Task: estimate the r2SCAN result for Pd4Cu5Al (space group P-1).
Answer: mass per unit volume 9.80 g/cm^3, energy relative to competing phases 30 meV atom⁻¹, cohesive energy per atom 4.26 eV atom⁻¹ and total DOS at the Fermi energy 0.26 per eV per atom

Q: What does PBEsol give for Cu4BaAs2 (space group R-3m, No. 166)?
A: The mass per unit volume is 7.42 g/cm^3, the energy relative to competing phases is 44 meV atom⁻¹ and the total DOS at the Fermi energy is 0.32 per eV per atom.

Task: estimate the r2SCAN+rVV10 result for VInO4 (space group Cmcm, No. 63).
Answer: mass per unit volume 4.77 g/cm^3, energy relative to competing phases -55 meV atom⁻¹ and cohesive energy per atom 5.48 eV atom⁻¹
Measurements on VInO4 (phase not stated) find a density of 4.61 g/cm³ (crystalline phase).

Q: What does r2SCAN give for Pb6SiO8 (space group F-43m, No. 216)?
A: The mass per unit volume is 7.70 g/cm^3, the energy relative to competing phases is 20 meV atom⁻¹ and the cohesive energy per atom is 4.56 eV atom⁻¹.

Q: What does r2SCAN+rVV10 give for RhCd8Sn7Sb8As8 (space group P1)?
A: The mass per unit volume is 5.82 g/cm^3, the energy relative to competing phases is 89 meV atom⁻¹, the cohesive energy per atom is 2.81 eV atom⁻¹ and the total DOS at the Fermi energy is 0.16 per eV per atom.

Task: estimate the r2SCAN result for Sc5SbSe4 (space group R-3m).
Answer: mass per unit volume 5.16 g/cm^3, energy relative to competing phases 39 meV atom⁻¹, cohesive energy per atom 4.94 eV atom⁻¹ and total DOS at the Fermi energy 0.54 per eV per atom

Q: What does r2SCAN+rVV10 give for IrIn31Te16Se32 (space group Cm, No. 8)?
A: The mass per unit volume is 5.18 g/cm^3, the energy relative to competing phases is 45 meV atom⁻¹ and the cohesive energy per atom is 3.24 eV atom⁻¹.

Q: What does PBEsol give for InAg6Sb (space group Pmm2, No. 25)?
A: The mass per unit volume is 10.09 g/cm^3, the energy relative to competing phases is 9 meV atom⁻¹ and the total DOS at the Fermi energy is 0.27 per eV per atom.

Task: estimate the r2SCAN result for Pd11La28As (space group Cm, No. 8).
Answer: mass per unit volume 6.89 g/cm^3, energy relative to competing phases 8 meV atom⁻¹, cohesive energy per atom 4.52 eV atom⁻¹ and total DOS at the Fermi energy 1.03 per eV per atom

Q: What does r2SCAN give for Al27Ni18Er9N (space group P-6m2, No. 187) (NM calculation)?
A: The mass per unit volume is 6.58 g/cm^3 and the total DOS at the Fermi energy is 0.37 per eV per atom.

Task: estimate the r2SCAN result for Ir2Er3Li (space group P-3m1, No. 164).
Answer: mass per unit volume 12.52 g/cm^3, energy relative to competing phases 3 meV atom⁻¹ and total DOS at the Fermi energy 0.45 per eV per atom

Task: estimate the r2SCAN result for Bi2Zr (space group Pnnm, No. 58).
Answer: mass per unit volume 10.33 g/cm^3, energy relative to competing phases -29 meV atom⁻¹, cohesive energy per atom 3.77 eV atom⁻¹ and total DOS at the Fermi energy 0.20 per eV per atom